MgBi2Tl2Te5 (P3m1, trigonal) was studied in r2SCAN with spin-orbit coupling, where its r2SCAN spin splitting at the valence band maximum equals 65 meV, its r2SCAN Rashba coefficient αR at the valence band maximum equals 1.87 eV Å, its uniaxial share of the spin texture around the valence band maximum, calculated with r2SCAN equals 50 %, its conduction-band-edge spin splitting calculated with r²SCAN equals 86 meV and its αR (CBM, r2SCAN) equals 2.46 eV Å. AsO (P21/c, monoclinic) was studied in r2SCAN meta-GGA, where its E_f equals -0.84 eV/atom. Within r2SCAN meta-GGA, Sr2ZrO4 (Pbca) is found to have a hole effective mass in the heaviest direction of 12.56 m_0, a VB1–VB2 splitting at the VBM of 0.03 eV, a minimum interband spacing to the next-higher band over near-edge electron states of 0.00 eV, a smallest separation ΔE_min to the next band for near-edge hole states of 0.00 eV, an absolute CBM offset between spin channels of 0.00 eV and a depth of the highest opposite-spin valence state below the valence band maximum of 0.00 eV. CaLi2Ge2 (I4/mmm, tetragonal) was studied in r2SCAN+rVV10, where its volume equals 19.8 A^3/atom. La3Ge3Cl2 (C2/m, monoclinic) was studied in r2SCAN+rVV10, where its signed spin polarisation of the current (majority +, minority −) equals 0.0 %, its √⟨v_F²⟩ equals 3.48 10⁵ m/s, its smallest principal value of the plasma frequency tensor equals 0.64 eV, its bulk resistivity times mean free path, ρ0λ equals 51.8 10⁻¹⁶ Ω m², its (ρλ)_min (best transport axis) equals 23.4 10⁻¹⁶ Ω m² and its highest ρλ among the transport axes equals 330.3 10⁻¹⁶ Ω m². AgNb5Hf2 (P4/mmm, tetragonal) was studied in r2SCAN meta-GGA, where its volume equals 18.9 A^3/atom. GaSrH5 (R-3c, rhombohedral) was studied in the Bethe-Salpeter equation (on r2SCAN's bands), where its lowest singlet exciton binding energy from the Bethe–Salpeter equation equals 0.413 eV, its first bright exciton energy above S1 equals 0.000 meV, its offset above S1 of the lowest singlet exciton that is not optically dark equals 0.000 meV, its total oscillator strength per unit volume of the lowest-energy bright exciton equals 1.05 per nm³, its oscillator strength f of the lowest-energy bright exciton, maximized over light polarization equals 1.6 per nm³ and its singlet–triplet energy gap ΔEST equals 74.6 meV. CuLaAsH (P3m1, trigonal) was studied in r2SCAN meta-GGA, where its magnetic moment per atom equals 0.00 μ_B/atom. Within r2SCAN+rVV10, HfCs2Cl4F2 (C2/m, monoclinic) is found to have a min. optical phonon freq. of 42 1/cm and a highest Γ-point phonon frequency including LO–TO splitting of 545 1/cm. SnSrGe2 (P4/mmm, tetragonal) was studied in DFT (PBEsol), where its magnetic moment per atom equals 0.00 μ_B/atom. Within r2SCAN+rVV10, BeScI (P-3m1) is found to have a ρ of 4.37 g/cc and a cohesive energy per atom of 3.87 eV/atom. Within r2SCAN meta-GGA, ScCsO2 (R3m, rhombohedral) is found to have a static k value of 23.9. Within r2SCAN meta-GGA, Sn2Cu (I4/mcm, tetragonal) is found to have a volume of 20.8 A^3/atom. Within PET-MAD, anharmonic (SCPH), on a structure that the potential relaxed and DFT didn't, galena (PbS) (Fm-3m, cubic) (temperature: 300) is found to have a degree of anharmonicity σ at 300 K from SCPH with a machine-learning interatomic potential, neglecting zero-point vibrations of 0.38. ScBi2Li3S6 (P-3m1, trigonal) was studied in r2SCAN meta-GGA, where its E_f equals -1.22 eV/atom. Within r2SCAN meta-GGA, UCs4O5 (I4/m, tetragonal) is found to have a volume of 26.1 A^3/atom. TiOF (P4/mmm, tetragonal) was studied in r2SCAN+U, where its volume equals 11.2 A^3/atom. GaSiS (R-3m, rhombohedral) was studied in r2SCAN with spin-orbit coupling, where its r2SCAN spin splitting at the valence band maximum equals 0.000 meV, its r2SCAN Rashba coefficient αR at the valence band maximum equals 0.00 eV Å, its conduction-band-edge spin splitting calculated with r²SCAN equals 0.000 meV, its αR (CBM, r2SCAN) equals 0.00 eV Å and its r2SCAN VBM valley splitting equals 0.000 meV. KCuZnS2 (I-4m2) was studied in r2SCAN+rVV10, where its ρ equals 3.95 g/cc, its decomposition energy (negative if stable) equals 15 meV per atom and its cohesive energy per atom equals 3.49 eV/atom. In the lab, KCuZnS2 (tetragonal, I4/mmm) shows a density of 3.78 g/cm³ (calculated from X-ray cell). Within r2SCAN+rVV10, LaCaBa2Sb3 (P3c1, trigonal) is found to have an E_f of -1.34 eV/atom. AlScB4 (P6/mmm, hexagonal) was studied in r2SCAN meta-GGA, where its E_f equals -0.48 eV/atom. Within r2SCAN, at 0 K, by one route, AgCd2IO6 (R3) is found to have a spontaneous polarization Ps of 46.9 μC/cm2. Within r2SCAN meta-GGA, Pt3RhCsP2 (P4/nmm, tetragonal) is found to have an intermediate-to-minimum plasma frequency ratio of 10.0. KNa(NO2)2 (C2/m) was studied in r2SCAN meta-GGA, where its highest Γ-point phonon frequency without LO–TO splitting equals 1362 1/cm, its position of the strongest IR band equals 1249 1/cm, its strongest IR peak intensity normalized to the sum of all IR intensities equals 79 %, its integrated molar absorption coefficient of the strongest IR line equals 1991 km/mol per formula unit and its volume-normalized sum of all IR mode intensities equals 20.24 km/mol per Å³. Within r2SCAN meta-GGA, Al5ZnTi2 (I4/mmm, tetragonal) is found to have a lowest principal value of ρe-ph at 300 K from the r2SCAN functional of 10.68 μΩ-cm, a resistivity ratio of the least conductive to the most conductive direction at the r2SCAN level of 1.07, a phonon contribution to the resistivity at 77 K (Ziman formula, r2SCAN meta-GGA) of 0.83 μΩ-cm, a temperature coefficient of resistivity (TCR) due to electron-phonon scattering at 300 K, calculated with r2SCAN of 0.414 % per K, a r2SCAN Drude scattering time τ at 300 K of 18.6 fs and an intraband plasma energy at the r2SCAN level of 4.84 eV. SnPbO3 (R3c, rhombohedral) was studied in DD-r2SCANH with spin-orbit coupling, where its DD-r²SCANH direct–fundamental gap difference Eg,dir − Eg equals 0.81 eV. Within r2SCAN meta-GGA, LiCdInO3 (C2/c) is found to have a volume of 11.6 A^3/atom. ZnY2N2S (R-3m, rhombohedral) was studied in DFT (PBEsol), where its E_f equals -1.45 eV/atom. Within r2SCAN meta-GGA, Na2TiOBr4 (Imm2) is found to have an electronic contribution to the dielectric constant of 3.28, a min. optical phonon freq. of 32 1/cm, a highest Γ-point phonon frequency including LO–TO splitting of 832 1/cm and a Na vibrational wavenumber (in phase with its own images) of 143 1/cm. AlLuGeO5 (Pbam, orthorhombic) was studied in an optimally tuned hybrid (PBE-based, with a spin-orbit correction), where its calculated Eg^dir − Eg (optimally tuned hybrid) equals 0.05 eV. Within HSE06 hybrid DFT, ZrPI (Pmmn, orthorhombic) is found to have a calculated lowest direct bandgap of 0.65 eV. Within r2SCAN meta-GGA, PbTlMg2 (Fm-3m, cubic) is found to have a magnetic moment per atom of 0.00 μ_B/atom.